rev-vdW-DF2 gives the B27 titanium monosilicide(001) surface (9.9 Å slab) (remark: doubtful: it includes the strain energy of another functional's geometry) a surface energy γ of 2.7 J/m2.
EAM (force field) gives the trigonal Cu2Ag(11-20) surface (space group P-3m1) (5.4 Å slab) a surface energy γ of 1.4 J/m2.
LDA gives the wurtzite boron nitride(11-20) surface (5.1 Å slab) a surface energy γ of 2.8 J/m2.
PET-OMat-S (machine-learned potential) predicts that the orthorhombic NiCoFe2(110) surface (space group Pmmm) (8.2 Å slab) has a surface energy γ of 2.1 J/m2.
PBE gives the hexagonal Zn3Cu(0001) surface (space group P63/mmc) (6.4 Å slab) a surface energy γ of 0.8 J/m2.
r2SCAN gives the orthorhombic titanium disilicide(010) surface (space group Immm) (5.1 Å slab) a surface energy γ of 1.9 J/m2.
PET-OMat-S (machine-learned potential) gives the (11-20) surface of In4GaP5 (space group R3m) (4.1 Å film) a surface energy γ of 0.5 J/m2.
r2SCAN predicts that the tetragonal Mo3Ta3N4(110) surface (space group P4mm) (8.6 Å slab) (remark: doubtful: it includes the strain energy of another functional's geometry) has a surface energy γ of 2.4 J/m2.
WC gives the monoclinic SiGe2N4(010) surface (space group P21/m) (6.0 Å slab) (remark: doubtful: it includes the strain energy of another functional's geometry) a surface energy γ of 2.3 J/m2.
PBEsol gives the orthorhombic ordered W0.5Mo0.5(010) surface (space group Imma) (6.7 Å slab) a surface energy γ of 3.4 J/m2.
PET-OMat-S (machine-learned potential) predicts that the tetragonal Ni2Pt3Co(110) surface (space group P4/mmm) (5.7 Å slab) has a surface energy γ of 2.2 J/m2.
In experiments on K (Im-3m), the mean surface energy is 0.12 J/m². PBE gives the body-centered cubic potassium(111) surface (7.6 Å slab) a surface energy γ of 0.1 J/m2.